Relaxed structures from a DFT study of a free-standing (100) film of 6 cation layers cut from antipolar orthorhombic (Pbca) Hf0.5Zr0.5O2; indexed on a 10.0 × 5.2 × 5.1 Å cell, Hf and Zr in alternate planes, with 1 HCl taken up on each face per 27 Å² cell

They can include metastable forms, forms that only their symmetry keeps from distorting, and reference structures, such as a clean host or a free molecule. Many lattices were held, and may come from another functional. Learned potentials proposed many of the starting structures, and made any amorphous part.

A film (2 Cl, 2 H, 6 Hf, 24 O and 6 Zr atoms), relaxed in r2SCAN+rVV10:
40
Lattice="5.0634 0 0 0 5.2385 0 0 0 30.2" pbc="T T F"
Cl 2.63 0.996 7.005
H 4.117 4.843 7.217
O 4.69 4.322 7.817
O 2.113 3.506 7.986
Zr 3.668 2.812 8.892
Hf 1.305 4.992 8.954
O 5.057 1.344 9.759
O 2.508 1.203 9.929
O 0.027 3.878 10.27
O 2.558 3.928 10.384
Hf 1.261 2.409 11.22
Zr 3.839 0.175 11.267
O 0.646 0.672 12.194
O 3.173 1.972 12.194
O 0.65 3.293 12.966
O 3.179 4.604 13.028
Zr 3.811 2.787 13.941
Hf 1.287 5.039 13.948
O 5.061 1.237 14.868
O 2.502 1.357 14.877
O 2.524 3.856 15.334
O 0.02 3.976 15.326
Zr 3.774 0.167 16.261
Hf 1.236 2.42 16.255
O 1.872 0.674 17.236
O 4.406 1.985 17.175
O 1.877 3.291 18.008
O 4.413 4.591 18.009
Zr 3.747 2.794 18.936
Hf 1.261 5.027 18.982
O 5.027 1.308 19.819
O 2.494 1.259 19.933
O 0.014 3.822 20.273
O 2.529 3.963 20.443
Hf 1.218 2.372 21.247
Zr 3.917 0.193 21.312
O 0.409 0.887 22.217
O 2.893 1.701 22.388
H 3.469 2.224 22.984
Cl 4.947 3.617 23.195

A film (2 Cl, 2 H, 6 Hf, 24 O and 6 Zr atoms), relaxed in r2SCAN+rVV10:
40
Lattice="5.0634 0 0 0 5.2385 0 0 0 30.4" pbc="T T F"
Cl 2.637 1.001 6.977
H 4.118 4.847 7.188
O 4.693 4.324 7.785
O 2.115 3.511 7.954
Zr 3.669 2.818 8.861
Hf 1.306 4.996 8.924
O 5.058 1.349 9.731
O 2.508 1.208 9.9
O 0.03 3.884 10.241
O 2.56 3.932 10.353
Zr 3.839 0.18 11.237
Hf 1.262 2.413 11.192
O 0.644 0.68 12.171
O 3.172 1.978 12.163
O 0.651 3.302 12.939
O 3.178 4.61 12.996
Zr 3.816 2.793 13.909
Hf 1.288 5.045 13.925
O 5.062 1.245 14.846
O 2.512 1.362 14.846
O 2.531 3.859 15.3
O 0.021 3.979 15.306
Zr 3.772 0.171 16.232
Hf 1.246 2.421 16.233
O 1.854 0.656 17.175
O 4.427 1.978 17.175
O 1.893 3.297 17.977
O 4.409 4.606 18.001
Zr 3.791 2.794 18.93
Hf 1.234 5.016 18.938
O 2.505 1.259 19.768
O 5.057 1.313 19.89
O 0.027 3.806 20.285
O 2.525 3.979 20.409
Zr 3.791 0.247 21.181
Hf 1.336 2.387 21.301
O 0.555 0.662 22.153
O 3.01 1.687 22.199
H 0.782 0.329 23.032
Cl 0.612 3.375 23.423

A film (2 Cl, 2 H, 6 Hf, 24 O and 6 Zr atoms), relaxed in r2SCAN+rVV10:
40
Lattice="5.0634 0 0 0 5.2385 0 0 0 30.5" pbc="T T F"
Cl 4.421 1.874 6.985
H 4.342 5.033 7.494
O 2.092 3.624 8.288
O 4.584 4.603 8.328
Zr 3.718 2.868 9.119
Hf 1.256 4.998 9.404
O 2.528 1.264 10.085
O 5.059 1.406 10.205
O 0.005 3.896 10.618
O 2.526 3.98 10.761
Zr 3.823 0.218 11.578
Hf 1.273 2.431 11.56
O 0.674 0.66 12.519
O 3.158 1.97 12.5
O 0.651 3.289 13.297
O 3.202 4.614 13.365
Zr 3.812 2.8 14.264
Hf 1.292 5.045 14.272
O 5.063 1.24 15.19
O 2.504 1.364 15.196
O 0.02 3.976 15.648
O 2.526 3.858 15.661
Zr 3.776 0.171 16.581
Hf 1.235 2.422 16.576
O 4.406 1.987 17.496
O 1.872 0.675 17.555
O 1.875 3.292 18.33
O 4.412 4.593 18.328
Zr 3.746 2.797 19.256
Hf 1.26 5.03 19.302
O 5.026 1.311 20.139
O 2.493 1.262 20.252
O 0.013 3.824 20.593
O 2.527 3.966 20.763
Zr 3.916 0.196 21.631
Hf 1.216 2.374 21.567
O 0.408 0.89 22.537
O 2.893 1.704 22.706
H 3.467 2.226 23.304
Cl 4.945 3.62 23.515
